Q: What does r²SCAN ΔSCF give for an In atom (neighbours O at 2.05, 2.10, 2.14, 2.25 and 2.29 Å; H at 1.97 Å; nearest metal Ga at 2.96 Å; 1.97 Å from the defect) at an O vacancy holding two H (charge 0; as two H on metals; the missing O was bonded to 3 In and 1 Zn; nearest metals Zn at 1.9 Å, In at 2.2 Å, In at 2.2 Å, In at 2.3 Å and Ga at 3.1 Å) in a-InGaZnO4 cooled at a rate of 3 × 10¹² K/s (remark: not checked against measurements; a learned potential made the glass)?
A: The core-level In 3d binding-energy shift (relative to its element's mean in the defect-free film) is -0.33 eV.